Simulation summary

Compound; Space group; Method; Result
RuP2O7; P-1; r2SCAN shifted to the HSE06 gap; "static index of refraction (electronic only) 1.91; high-frequency relative permittivity 3.67; 589 nm refractive index 2.04; birefringence Δn at long wavelengths 0.139; optical birefringence at 589 nm 0.216; E_onset (direct absorption, α = 1/μm) 2.31 eV"
Au3In2Sb2; C2/m; DFT-r2SCAN; "Drude plasma frequency 5.52 eV; vF,rms 8.66 ×10⁵ m/s; λ × ρ0 14.9 ×10⁻¹⁶ Ω m²; smallest principal plasma frequency 4.69 eV; highest plasma frequency ωp in any direction 6.21 eV; ρλ along the most favorable axis 12.5 ×10⁻¹⁶ Ω m²"
NdCr2Si2; I4/mmm; DFT-r2SCAN; maximum sphere-projected spin moment ms without 4f moments 3.04 Bohr magnetons
Na2BePH; P21/m; DFT-HSE06; "calculated smallest direct band-gap energy Eg,dir 2.66 eV; calculated E_gap with SO coupling 2.51 eV"
CsKNpF6; P-31c; r2SCAN+U; "distance to the convex hull 57 meV per atom; volumetric mass density 3.91 g/cm³"
SrIrZnSn; R3m; DFT-r2SCAN; mean atomic volume 24.1 Å^3/atom
Y3ZrSb4; Cmmm; r2SCAN+rVV10; "11 component of the elastic stiffness tensor in Voigt notation 130 GPa; 12 component of the elastic stiffness tensor in Voigt notation 19.7 GPa; 13 component of the elastic stiffness tensor in Voigt notation 71.9 GPa; 22 component of the elastic stiffness tensor in Voigt notation 182 GPa; 23 component of the elastic stiffness tensor in Voigt notation 19.3 GPa; 33 component of the elastic stiffness tensor in Voigt notation 130 GPa"
C19H15F3N2; P-1; r2SCAN+rVV10 shifted to the HSE06 gap; "index of refraction at 54° to the a-axis for a wavelength of 589 nm 1.77; index of refraction at 42° to the a-axis for a wavelength of 589 nm 1.79; principal refractive index at 589 nm (axis inclined 31° to c) 1.97"
Na2CdRhF8; Cmmm; DFT-HSE06; calculated bandgap energy 2.28 eV
NaBaScSi2O7; P21/m; DFT-r2SCAN; K0 96 GPa
Zr4Ga3; P6/mmm; DFT-r2SCAN; mean atomic volume 19.1 Å^3/atom
Heusler Ni2TaAl; -; DFT-r2SCAN; "ε2^inter(0.5 eV) 31; ε2^inter(0.75 eV) 34; ε2^inter(1 eV) 29; ε2^inter(1.25 eV) 22; ε2^inter(1.5 eV) 12; ε2^inter(2 eV) 13"
Ba2ZnNpO6; Fm-3m; r2SCAN+U; "Np–O nearest-neighbor distance 2.06 Å; Zn–O nearest-neighbor distance 2.12 Å; Ba–O nearest-neighbor distance 2.96 Å"
CaMnCoGe2; I-4m2; DFT-r2SCAN; "Ge 4p PDOS per atom integrated over occupied states 3.5; band center ε_4p − EF of occupied Ge states -3.08 eV"
Co2Ir; Cmcm; DFT-r2SCAN; formation energy per atom 0.04 eV/atom
Ca2NpO4; Pbam; DFT-r2SCAN; formation energy per atom -3.39 eV/atom